First-principles data

Formula, Symmetry, Functional, Colour parameter L*, Colour parameter a*, CIELAB b*, CIELAB chroma C*
Cr3Ga, Pm-3n, r²SCAN, 75, -2, -1, 2
KFeTc2O8, C2/m, r²SCAN+U, 39, -2, -9, 9
TaW2MnB4 (tantalum tungsten manganese boride), Pmm2, r²SCAN, 77, 1, 4, 4
Y4SnCBi, Cmcm, r²SCAN, 70, -2, 2, 3
Mn-Pd-Al-Sn compound Mn2Pd4AlSn, R-3m, r²SCAN, 73, 8, 11, 13
Y-Rh-Pt compound YRhPt2, P4/mmm, r²SCAN, 75, 2, -7, 8
WRu5Ga4, P4/mmm, r²SCAN, 75, -3, 1, 3
Ba2AuAl7, P-4m2, r²SCAN, 82, -1, 0.00, 1